Simulation summary

| crystal | space group | system | functional | remark | result |
|---|---|---|---|---|---|
| SrAuBi2 | - | (100) film, about 7 Å thick (on the ordered crystal's own axes), with Eu for the outermost Sr | HSE06 | doubtful | density of states within about 0.2 eV of the Fermi level 0.476 states/eV per atom |
| Sr1 Zn1 | - | slab model of the (001) surface, approximately 12 Å thick | optPBE-vdW | - | density of states within about 0.2 eV of the Fermi level 0.936 states/eV per atom |
| Au1 Co1 Sn4 | - | slab model of the (10-10) surface, roughly 8 Å in thickness, corresponding to a {211} face of the cubic parent | HSE06 | - | density of states within about 0.2 eV of the Fermi level 0.452 states/eV per atom |
| In1 Ir2 Ti1 | P4/mmm, tetragonal | - | r2SCAN | - | density of states within about 0.2 eV of the Fermi level 0.365 states/eV per atom; mean Fermi velocity 6.356 10⁵ m/s |
| Nb1 Ni1 Ti1 | Ima2, orthorhombic | - | PBEsol | - | density of states within about 0.2 eV of the Fermi level 1.060 states/eV per atom; shear modulus (Hill average) 48.13 GPa; Young's modulus (Hill average) 132.7 GPa; Poisson's ratio (Hill average) 0.378; longitudinal speed of sound in a polycrystal 5.721 km/s; transverse speed of sound in a polycrystal 2.534 km/s |
| Hf5CN4 | C2/m | (100) surface, 18.5 Å film | BEEF-vdW | - | density of states within about 0.2 eV of the Fermi level 0.287 states/eV per atom |
| Fe1 Sc5 | C2/m, monoclinic | - | vdW-DF-C09 | - | density of states within about 0.2 eV of the Fermi level 1.256 states/eV per atom |
| Au1 Ca1 In2 | Cmcm, orthorhombic | (001) surface, 11.3 Å thick | r2SCAN | - | density of states within about 0.2 eV of the Fermi level 0.614 states/eV per atom |